the (010) monoclinic Cu2CdSiSSe3 surface (Cm) (slab thickness = 11.9 Å) was studied in DFT (r2SCAN), where its IP equals 5.56 eV.
A sheet of ZrTeHI (R3m) (1 layer) was studied in DFT-LDA (remark: doubtful), where its IP equals 4.62 eV.
Within hybrid DFT (HSE06), the (10-10) rhombohedral K4ZnSb2 surface (R-3m) (slab thickness = 5.1 Å) is found to have an IP of 2.06 eV.
A substitutional vanadium impurity at the tin site in a sheet of Hf2SnSe6 (1 out of 4) was studied in hybrid DFT (HSE06), where its IP equals 6.26 eV.
A freestanding sheet of trigonal ordered InTe0.5Se0.5 (P-3m1) (thickness of 2 layers) was studied in r2SCAN+D3(BJ), where its IP equals 5.74 eV.
Within r2SCAN+rVV10, the (11-20) surface of rhombohedral potassium hexafluoroiridate(V) (R-3m) (slab thickness = 3.8 Å) is found to have an IP of 6.98 eV.
A freestanding sheet of monoclinic InGa2Te3 (C2/m) (layer count 1) was studied in r2SCAN+D3(BJ), where its IP equals 5.23 eV.
The (11-20) surface of KAgF6 (R-3m) (3.8 Å film) was studied in DFT (PBEsol), where its IP equals 9.36 eV.
Within DFT (r2SCAN), the (010) monoclinic Ag2MnCr2S6 surface (C2/m) (slab thickness = 10.2 Å) is found to have an IP of 5.43 eV.
A freestanding sheet of monoclinic HfPt4S2Se8 (Cm) (layer count 1) was studied in r2SCAN+D3(BJ), where its IP equals 5.52 eV.
Within r2SCAN+rVV10, the (001) surface of Cr2TeO6 (P42/mnm) (4.6 Å film) is found to have an IP of 4.66 eV.
the (110) tetragonal ordered Sr0.75Ca0.25S surface (P4/mmm) (slab thickness = 5.9 Å) was studied in DFT (PBEsol), where its IP equals 4.61 eV.
The (11-20) surface of Hg2Zn2S3Te (P3m1) (6.1 Å film) was studied in DFT (PBEsol), where its IP equals 5.52 eV.
Within DFT (r2SCAN), a slab cut parallel to the (001) plane of Na2TiO3 (approximately 8 Å thick, with Ag on the outermost Na sites) is found to have an IP of 6.26 eV.
Within DFT (r2SCAN), a freestanding sheet of γ-H4NBr (P4/nmm) (layer count 1) is found to have an IP of 7.39 eV.
Within hybrid DFT (HSE06), the (110) orthorhombic ZrSnTe4 surface (Imma) (slab thickness = 11.2 Å) (remark: doubtful: this k-mesh is coarse for a metal) is found to have an IP of 5.72 eV.
Within DFT-LDA, the (110) orthorhombic In3As2Sb surface (Cmc2_1) (slab thickness = 8.6 Å) is found to have an IP of 5.15 eV.
Within HSE12, the (11-20) hexagonal Cs2AgAuTe2 surface (P-6m2) (slab thickness = 9.5 Å) is found to have an IP of 4.68 eV.
The (100) surface of Rb2NiH4 (I4/mmm) (8.8 Å film) was studied in GAM, where its IP equals 3.25 eV.
the (010) monoclinic SrZn2F6 surface (C2/m) (slab thickness = 4.0 Å) was studied in DFT-LDA, where its IP equals 7.87 eV.
A freestanding sheet of rhombohedral Sr2SeBr2 (R-3m) (thickness of 3 layers) was studied in HSE12, where its IP equals 7.58 eV.
the (110) orthorhombic MgHN surface (Ama2) (slab thickness = 7.0 Å) was studied in mBEEF, where its IP equals 4.95 eV.
Within hybrid DFT (HSE06), the (010) orthorhombic HfSiC2 surface (Pmc2_1) (slab thickness = 18.6 Å) is found to have an IP of 3.96 eV.
Within DFT-LDA, a freestanding sheet of monoclinic Ti2TeSe6 (C2/m) (layer count 1) is found to have an IP of 5.67 eV.
the (001) orthorhombic RbBeF3 surface (P2_12_12_1) (slab thickness = 12.5 Å) was studied in DFT-LDA, where its IP equals 7.17 eV.
the (010) monoclinic ordered La2Br2.5Cl0.5 surface (C2/m) (slab thickness = 4.0 Å) was studied in TM, where its IP equals 2.60 eV.
the (110) tetragonal Pb2Sn2SSe3 surface (P4mm) (slab thickness = 11.9 Å) was studied in sX-LDA, where its IP equals 4.44 eV.
the (11-20) trigonal SrGeTeO6 surface (P312) (slab thickness = 5.1 Å) was studied in HSE12s, where its IP equals 7.39 eV.
Within hybrid DFT (HSE06), the (100) orthorhombic Ba2PbF6 surface (Immm) (slab thickness = 6.4 Å) is found to have an IP of 6.69 eV.
Within TASK, the (110) monoclinic LaTl5Te4 surface (C2/m) (slab thickness = 8.9 Å) is found to have an IP of 4.58 eV.
Within HISS, the (100) monoclinic Sn2Te5 surface (C2/m) (slab thickness = 5.8 Å) is found to have an IP of 5.16 eV.
A sheet of In3SeF7 (P3m1) (1 layer) was studied in rVV10 (remark: doubtful), where its IP equals 7.58 eV.